When simple cubic elemental bismuth (Pm-3m, cubic) is calculated with LDA (remark: doubtful: it includes the strain energy of another functional's geometry), the E − E(C2/m) is 4.13 meV/atom.
We ran MS2 on Ag2Al5Co (P-3m1, trigonal) (+0.8% uniaxial strain along [0001]) and found that its electronic density of states near the Fermi level (within about 0.2 eV) is 0.382 states/eV per atom, its spin polarization around the Fermi energy is -15.92 % and its largest on-site spin moment is 1.127 Bohr magnetons.
We ran r²SCAN on PbSe2Zn (R-3m, rhombohedral) (at 1 GPa) and found that its lattice parameter along the a axis is 4.003 Å, its c-axis length is 20.20 Å, its density is 7.649 g/cc, its mean distance to the closest neighbouring atom is 2.785 Å and its ⟨dNN⟩ (Zn site, 6-fold coordination) is 2.700 Å.
We ran PBE+U on F6Ni2Tl (P42/mnm, tetragonal) and found that its calculated band gap on the k-point mesh, which may exceed the true gap (0 if below 0.1 eV) is 0.00 eV.
We ran GGA-PBEsol on HfNbC2 (P4/mmm) (+1.5% biaxial strain in the (001) plane) (remark: without LO-TO splitting) and found that its highest optical phonon frequency at Γ is 638 cm^-1.
When GeMg2O6Si (R3, rhombohedral) is calculated with GGA-PBE, the calculated direct gap Eg,dir is 4.555 eV.
When TaVN2 (Pmm2) (-1% uniaxial strain along [100]) is calculated with revPBE (remark: doubtful), the electronic density of states near the Fermi level (within about 0.2 eV) is 0.099 states/eV per atom.
We ran PBE+U on Co5Mn7O16 (C2, monoclinic) and found that its largest on-site spin moment is 4.530 Bohr magnetons.